DFT results

HSE predicts that an O vacancy in the near-interface region of crystalline monoclinic HfO2(001) on amorphous SiO2 (6.2 Å into the amorphous SiO2 from interface 1) (remark: one site in one model; shallow levels aren't counted; includes a wider rearrangement of the stack) has a most stable charge state for EF at the valence band maximum of monoclinic HfO2 of 2 e.